CH3C(O)CHC(CH2)O* dissociation to CH2C(O)CHC(CH2)O* + H* at the (10-11) surface of ruthenium by rev-vdW-DF2 => length of the breaking C-H bond in the transition state 1.43 Å, magnitude of the imaginary vibrational wavenumber at the saddle point, slab kept rigid 786 cm⁻¹, net adsorbate charge at the transition state from Bader analysis -1.11 e, ZPE correction to Ea,fwd -0.13 eV